CuHg<sub>2</sub>GaS<sub>4</sub> (#82) by GAM → formation energy -0.23 eV atom⁻¹
ordered MnRu<sub>2</sub>Al<sub>1.5</sub>In<sub>1.5</sub> (#139) by HSE06 → formation energy -0.31 eV atom⁻¹
Pb<sub>6</sub>CdTe<sub>7</sub> (#139) by vdW-DF3-opt1 (remark: doubtful: it includes the strain energy of another functional's geometry) → formation energy -0.36 eV atom⁻¹
ordered Sc<sub>0.2</sub>Al<sub>0.8</sub>N (#87) by PET-MAD-S 1.6 (machine-learned potential) → formation energy -1.57 eV atom⁻¹
RbLiCdF6 (P312) by LDA (remark: doubtful: it includes the strain energy of another functional's geometry) → formation energy -2.05 eV atom⁻¹
NiRh3Al6 (Amm2) by r2SCAN → formation energy -0.83 eV atom⁻¹
ordered Ag<sub>2</sub>Si<sub>0.5</sub>Ge<sub>0.5</sub>Se<sub>3</sub> (#8) by PBEsol → formation energy -0.17 eV atom⁻¹
LiSrSb (#187) by PBEsol+D3 → formation energy -0.91 eV atom⁻¹